DFT results

## free-standing Hf0.5Zr0.5O2 slab (parent phase: monoclinic P21/c, orientation: (010), cation layers: 6), alternating planes of hafnium and zirconium, uptake of 2 HF per 27 Å² cell on each face
PBEsol on r2SCAN+rVV10 geometries results
remark: not checked against measurements; sensitive to the arrangement of H
abs(E_vac(top face) − E_vac(bottom face)): 0.00 eV

## free-standing α-Ga2O3(11-20) slab (corundum, R-3c) with 6 cation layers, indexed in a 5.0 × 5.0 × 13.4 Å basis, double-sided HF adsorption, 2 per side per 39 Å² cell
r2SCAN on r2SCAN+rVV10 geometries results
remark: not checked against measurements; sensitive to the arrangement of H
abs(E_vac(top face) − E_vac(bottom face)): 0.00 eV

## unsupported MgO(210) film (NaCl structure, Fm-3m, 16 cation layers), 2×1 in-plane cell, uptake of 4 H2O per face per 39 Å²
LDA on r2SCAN+rVV10 geometries results
remark: not checked against measurements; sensitive to the arrangement of H
abs(E_vac(top face) − E_vac(bottom face)): 0.00 eV

## t-HfO2 (112) slab in vacuum (P42/nmc, 8 cation layers), indexed in a 3.6 × 3.6 × 5.2 Å basis, double-sided NH3 adsorption, 1 per side per 36 Å² cell
LDA on r2SCAN+rVV10 geometries results
remark: not checked against measurements; it may have no barrier to the lower form; sensitive to the arrangement of H; only metastable
abs(E_vac(top face) − E_vac(bottom face)): 0.02 eV

## free-standing ZrO2 slab (parent phase: monoclinic P21/c, orientation: (110), cation layers: 8), 3 NH3(ads) per side per cell, cell area 39 Å²
PBEsol on r2SCAN+rVV10 geometries results
remark: not checked against measurements; some molecules are loosely bound and turn easily; sensitive to the arrangement of H
abs(E_vac(top face) − E_vac(bottom face)): 0.00 eV

## free-standing (110)-oriented anatase TiO2 film (I41/amd, 12 cation layers thick), 1 H2O(ads) per side per cell, cell area 25 Å²
PBEsol on r2SCAN+rVV10 geometries results
remark: not checked against measurements; sensitive to the arrangement of H
abs(E_vac(top face) − E_vac(bottom face)): 0.00 eV

## freestanding Al2O3 thin film with (100) surfaces and 6 cation layers derived from the bulk θ structure (C2/m), indexed with a = 11.8 Å, b = 2.9 Å, c = 5.6 Å, (2×1) slab, each surface with 2 adsorbed HCl per 33 Å²
r2SCAN+rVV10 results
remark: not checked against measurements; some molecules are loosely bound and turn easily; sensitive to the arrangement of H
abs(E_vac(top face) − E_vac(bottom face)): 0.00 eV
ionization energy shift with respect to the bare film (referenced to the bulk band edge, average of both faces): 1.98 eV

## wurtzite GaN (10-10) slab model (space group P63mc, 6 cation layers, no substrate), 2×1 in-plane cell, uptake of 2 HCl per face per 33 Å²
PBEsol on r2SCAN+rVV10 geometries results
remark: not checked against measurements; sensitive to the arrangement of H
abs(E_vac(top face) − E_vac(bottom face)): 0.00 eV

## wurtzite ZnO (11-20) slab model (space group P63mc, 10 cation layers, no substrate), 1 NH3(ads) per side per cell, cell area 29 Å²
LDA on r2SCAN+rVV10 geometries results
remark: not checked against measurements; sensitive to the arrangement of H
abs(E_vac(top face) − E_vac(bottom face)): 0.00 eV